{"formula": "low-density amorphous structure of InGaZnO4 at 4.75 grams per cubic centimetre", "case": "In atom (bonded to 5 O; 3.65 Å from the defect) at interstitial H (charge +1; as a hydroxyl; nearest metals Ga at 2.6 Å, In at 2.8 Å, Ga at 2.9 Å, Zn at 3.0 Å and Zn at 3.4 Å)", "xc": "DFT-r2SCAN", "remark": "not checked against measurements; a learned potential made the glass; without the cell's charged background, about 0.2 eV higher per unit of positive charge; with the core hole its sign may differ", "In 1s binding energy shift without final-state effects, relative to the In average in the defect-free film [eV]": -0.19, "change in the atom's initial-state In 1s binding energy on introducing the defect [eV]": 0.10}